First-principles data

According to PET-OMAD-S (machine-learned potential), PtRh$_2$Y$_3$ (No. 123) has an atomic volume of 19.7 A^3/atom.
According to r²SCAN, ordered In$_{0.4}$Al$_{0.6}$N (No. 12) has a lattice constant a of 10.07 Å, a unit cell dimension b of 3.042 Å, a unit-cell edge length c of 7.567 Å, a ρ of 6.248 g/cc, a mean nearest-neighbour (NN) spacing of 2.055 Å and a ∠(a, c) of the conventional cell of 119.2 °.
At the r²SCAN level, RuCr$_8$ (No. 139) (+1.5% biaxial strain parallel to (001)) shows a strain perpendicular to the (001) plane of -0.935 %.
At the MACE-MPA-0 (machine-learned potential) level, La3NiAl3Ge2 (P-62m) shows a lowest optical-branch frequency at the BZ center (negative for an imaginary mode) of 69.90 cm^-1.
According to PET-OMat-S (machine-learned potential), MgY2Cu2 (P4/mbm) has a ΔE$_f$ of -0.25 eV per atom.
According to DFT-LDA, GaAlZnPtSc$_4$ (No. 160) (remark: doubtful: it includes the strain energy of another functional's geometry) has a ΔE$_f$ of -0.69 eV per atom.
According to r²SCAN, Al$_5$BNP$_3$As$_2$ (No. 6) (+2% biaxial strain parallel to (100)) has a strain energy E$_s$ of 8.597 meV/atom and a mean in-plane stress σ$_∥$ (positive = tensile) of 3.820 GPa.
According to r²SCAN, GdAg2In (Fm-3m) (+4.5% shear strain between [110] and [001]) has a magnetization M of 1.81 Bohr magnetons per atom.
At the r²SCAN level, Al$_8$AsP$_3$Sb$_4$ (No. 5) shows a lattice constant a of 8.280 Å, a unit cell dimension b of 11.62 Å, a unit-cell edge length c of 8.285 Å, a ρ of 3.628 g/cc, a mean nearest-neighbour (NN) spacing of 2.463 Å and a ∠(a, c) of the conventional cell of 90.00 °.
In experiments on SiSe2 (phase not stated), the band gap is 2.4 eV. At the HSE06+D3(BJ) level, SiSe2 (C2221) shows a computed VBM–CBM gap of 2.63 eV.
At the GGA-PBEsol level, ReUB$_3$ (No. 194) (+0.8% strain applied along the [11-20] axis) shows a near-Fermi-level density of states (DOS, window half-width ≈ 0.2 eV) of 0.707 states/eV per atom, a strain energy E$_s$ of 1.239 meV/atom and a uniaxial stress (tension positive) of 4.187 GPa.
According to SCAN, YS2 (P42/mnm) has an optical reflectivity at a wavelength of 589 nm of 3.612 %, a refractive index at 589 nm of 1.226, an extinction coefficient k at 589 nm of 0.364, a refractive index at 193 nm of 2.054 and an extinction coefficient k at 193 nm of 0.784.
At the WC level, AlRu$_4$Nb$_3$ (No. 166) (constrained to the Nb$_3$Ru$_4$In lattice) (remark: doubtful: the average over energy may be far from the value at the Fermi level itself, and can even change the other way) shows a near-Fermi-level density of states (DOS, window half-width ≈ 0.2 eV) of 1.014 states/eV per atom.
According to HSE06+D3, C2H4N2O2 (P21/c) (at 6 GPa) has a maximum distance from H to its first-shell neighbors of 1.088 Å and a volumetric change of -16.93 %.
According to PBEsol+DMFT, Ga$_4$Mn$_3$PdY$_2$ (No. 115) has a computed VBM–CBM gap of 0.00 eV.
According to r²SCAN, W$_4$Hf$_5$ (No. 139) has an atomic volume of 19.0 A^3/atom.